ordered GaP0.5Sb0.5 (space group R-3m, rhombohedral) by PBE → D(E) averaged from about 0.2 eV below to about 0.2 eV above E_F 0.444 states/eV per atom, average Fermi velocity 9.122 10⁵ m/s
TaW2 (space group P-3m1, trigonal) by PBE → D(E) averaged from about 0.2 eV below to about 0.2 eV above E_F 0.448 states/eV per atom
(110)-oriented LiAuCuIn surface (space group F-43m, cubic), 8.8 Å thick film by PBE+D3 → D(E) averaged from about 0.2 eV below to about 0.2 eV above E_F 0.384 states/eV per atom
(001)-oriented Ti2NbN3 surface (space group I4/mmm, tetragonal), 19.2 Å thick film by PBEsol → D(E) averaged from about 0.2 eV below to about 0.2 eV above E_F 0.427 states/eV per atom
(001)-oriented FeSi-type RhSn surface, 7.7 Å thick film by optB88-vdW → D(E) averaged from about 0.2 eV below to about 0.2 eV above E_F 0.617 states/eV per atom
PdAu (space group Pm-3m), (110) surface, 9.1 Å film by rev-vdW-DF2 (remark: doubtful) → D(E) averaged from about 0.2 eV below to about 0.2 eV above E_F 0.805 states/eV per atom
1T-TaS2 (space group P-3m1) by rVV10 → D(E) averaged from about 0.2 eV below to about 0.2 eV above E_F 0.548 states/eV per atom, average Fermi velocity 4.898 10⁵ m/s
Pt3In5Ga (space group I-4m2, tetragonal) by AM05 → D(E) averaged from about 0.2 eV below to about 0.2 eV above E_F 0.420 states/eV per atom
(11-20)-oriented ordered In0.5Ga0.5Bi surface (space group R-3m, rhombohedral), 4.3 Å thick film by PW91 (remark: doubtful) → D(E) averaged from about 0.2 eV below to about 0.2 eV above E_F 0.434 states/eV per atom
(010)-oriented TiVO4 surface (space group Cmmm, orthorhombic), 13.2 Å thick film by PBE → D(E) averaged from about 0.2 eV below to about 0.2 eV above E_F 0.374 states/eV per atom, spin polarization P close to the Fermi level 99.97 %, maximum atom-resolved spin moment 0.819 μB
(11-20)-oriented MoSi3C4 surface (space group P3m1, trigonal), 7.8 Å thick film by WC → D(E) averaged from about 0.2 eV below to about 0.2 eV above E_F 0.270 states/eV per atom
L12 AlFe3 (space group Pm-3m), (111) surface, 8.3 Å film by r2SCAN+rVV10 → D(E) averaged from about 0.2 eV below to about 0.2 eV above E_F 0.683 states/eV per atom, spin polarization P close to the Fermi level -66.93 %, maximum atom-resolved spin moment 2.714 μB
(10-10)-oriented HfRe2 surface (space group P6_3/mmc, hexagonal), 4.5 Å thick film by optB88-vdW → D(E) averaged from about 0.2 eV below to about 0.2 eV above E_F 1.496 states/eV per atom
(100)-oriented D0a MoNi3 surface, 8.3 Å thick film by PBE → D(E) averaged from about 0.2 eV below to about 0.2 eV above E_F 0.865 states/eV per atom
(100)-oriented Ru2CoCuAl2 surface (space group Cmmm, orthorhombic), 6.2 Å thick film by PBE → D(E) averaged from about 0.2 eV below to about 0.2 eV above E_F 1.164 states/eV per atom, spin polarization P close to the Fermi level -24.35 %, maximum atom-resolved spin moment 1.552 μB
(11-20)-oriented NiSnAs2 surface (space group R3m, rhombohedral), 6.0 Å thick film by PBE → D(E) averaged from about 0.2 eV below to about 0.2 eV above E_F 0.342 states/eV per atom
PdNiSi2 (space group Pmm2, orthorhombic) by r2SCAN → D(E) averaged from about 0.2 eV below to about 0.2 eV above E_F 0.268 states/eV per atom, average Fermi velocity 6.457 10⁵ m/s
RuCoNiCu (space group I-4m2), (100) surface, 5.3 Å film by PBE → D(E) averaged from about 0.2 eV below to about 0.2 eV above E_F 1.809 states/eV per atom
(001)-oriented In surface (space group I-43d, cubic), 3.9 Å thick film by LDA → D(E) averaged from about 0.2 eV below to about 0.2 eV above E_F 1.058 states/eV per atom
AgCl, (110) thin film, ca. 10 Å thick, outermost silver exchanged for gold by PBEsol (remark: doubtful) → D(E) averaged from about 0.2 eV below to about 0.2 eV above E_F 0.159 states/eV per atom
(110)-oriented B2 ScAg surface (space group Pm-3m, cubic), 4.8 Å thick film by PW91 → D(E) averaged from about 0.2 eV below to about 0.2 eV above E_F 1.270 states/eV per atom
(11-20)-oriented hcp Re surface (space group P6_3/mmc, hexagonal), 6.9 Å thick film by r2SCAN → D(E) averaged from about 0.2 eV below to about 0.2 eV above E_F 0.952 states/eV per atom
Mg3Tm (space group Pm-3m) by PBE+U → D(E) averaged from about 0.2 eV below to about 0.2 eV above E_F 0.726 states/eV per atom, average Fermi velocity 6.101 10⁵ m/s, spin polarization P close to the Fermi level 0.49 %, maximum atom-resolved spin moment 1.024 μB
(10-10)-oriented W2Ni3Si surface (space group P6_3/mmc, hexagonal), 8.2 Å thick film by PBE → D(E) averaged from about 0.2 eV below to about 0.2 eV above E_F 1.150 states/eV per atom